formula; system; method; remark; formation energy at charge -1 [eV]
chlorine substituting for oxygen in amorphous indium gallium zinc oxide (In:Ga:Zn = 2:1:2); mean over sites, Fermi level at the conduction band minimum, against ½Cl2 and ½O2; HSE06; "a learned potential made the glass; not checked against measurements; some of its traps are shallow in r2SCAN, and may ionise in a larger cell"; 3.57